DFT results

At the r²SCAN+rVV10 level, the (0001) facet of TiZn6 [#166] (6.9 Å thin film) shows a near-Fermi-level density of states (DOS, window half-width ≈ 0.2 eV) of 0.579 states/eV per atom.

According to r2SCAN meta-GGA, the (001) surface of BaSr2Pd [Cmcm] (20.7 Å film) has a near-Fermi-level density of states (DOS, window half-width ≈ 0.2 eV) of 0.703 states/eV per atom.

According to r2SCAN meta-GGA, CrIr2 [P-62m] has a near-Fermi-level density of states (DOS, window half-width ≈ 0.2 eV) of 0.916 states/eV per atom.

According to r2SCAN meta-GGA, a film, in (001) orientation, of Y2PtSi (thickness: approx. 7 Å, indexing: ordered cell, substitution: Sc for outermost Y) has a near-Fermi-level density of states (DOS, window half-width ≈ 0.2 eV) of 0.377 states/eV per atom.

According to BEEF-vdW, the (001) facet of AgS2 [#205] (12.2 Å thin film) has a near-Fermi-level density of states (DOS, window half-width ≈ 0.2 eV) of 0.534 states/eV per atom.

At the BEEF-vdW level, the (101) facet of Pt5PdZn4 [#123] (11.1 Å thin film) shows a near-Fermi-level density of states (DOS, window half-width ≈ 0.2 eV) of 0.481 states/eV per atom.

According to HSE03, the (110) facet of Ti4IrCu [#123] (8.5 Å thin film) has a near-Fermi-level density of states (DOS, window half-width ≈ 0.2 eV) of 0.641 states/eV per atom.

At the r2SCAN meta-GGA level, Sc2Au6In [#12] shows a near-Fermi-level density of states (DOS, window half-width ≈ 0.2 eV) of 0.363 states/eV per atom.

At the rev-vdW-DF2 level, the (100) facet of HfZrTa2Si2 [#107] (9.5 Å thin film) shows a near-Fermi-level density of states (DOS, window half-width ≈ 0.2 eV) of 0.882 states/eV per atom.

At the HSE06 hybrid DFT level, a film, in (100) orientation, of Co2Pd2Ni5 (thickness: approx. 10 Å, indexing: ordered cell, substitution: Pt for outermost Co) shows a near-Fermi-level density of states (DOS, window half-width ≈ 0.2 eV) of 0.295 states/eV per atom, a spin polarization ratio near the Fermi energy of -27.90 % and a largest local magnetic moment (spin contribution) of 2.238 μ_B.

According to N12, a (101) film of NbRh (about 11 Å thick, with Ta for the outermost Nb) has a near-Fermi-level density of states (DOS, window half-width ≈ 0.2 eV) of 0.684 states/eV per atom.

According to HSE06 hybrid DFT, Y3NiGa3Si2 [#189] has a near-Fermi-level density of states (DOS, window half-width ≈ 0.2 eV) of 0.385 states/eV per atom.

According to r²SCAN+SOC, the (100) facet of CeRuSi3 [#107] (6.2 Å thin film) has a near-Fermi-level density of states (DOS, window half-width ≈ 0.2 eV) of 1.395 states/eV per atom.

At the r²SCAN+D3(BJ) level, a sheet of TaSiTe [P4/nmm] (3 layers) shows a near-Fermi-level density of states (DOS, window half-width ≈ 0.2 eV) of 0.395 states/eV per atom.

At the r²SCAN+SOC level, the (100) surface of BaMgAg2In [I-4m2] (4.5 Å film) (remark: doubtful) shows a near-Fermi-level density of states (DOS, window half-width ≈ 0.2 eV) of 0.454 states/eV per atom.

At the r2SCAN meta-GGA level, the (010) facet of Ca3YZr2N6 [#12] (5.0 Å thin film) shows a near-Fermi-level density of states (DOS, window half-width ≈ 0.2 eV) of 0.590 states/eV per atom.